Y2Mo2C3 (C2/m)
functional: r2SCAN
incompressibility: 165 GPa